DFT results

1. rhombohedral MgPb2Sn2Te5 in No. 160: SevenNet-0 (machine-learned potential) mean atomic volume 32.6 A^3/atom
2. W in Pm-3n, -0.5% uniaxial strain along [110]: r²SCAN density ρ 18.88 g/cc, ⟨d_NN⟩ 2.600 Å, shortest center-to-vertex distance in the W coordination polyhedron 2.527 Å, longest W bond length in the first coordination shell 3.104 Å, mean ε_trans 0.163 %; vs experiment: unstrained W (β-W (A15), Pm-3n): density = 19 g/cm³ (X-ray density from lattice constant)